Computed values

| formula | symmetry | theory | result |
|---|---|---|---|
| HfZrTi2Mo8 | P3m1 | PET-OMat-S (machine-learned potential) | formation energy per atom -0.1 eV/atom |
| orthorhombic VWN$_2$ | Pmm2 | GGA-PBE | lowest q = 0 optical phonon frequency ν$_{opt}$ (minus sign if imaginary) 211.1 cm-1 |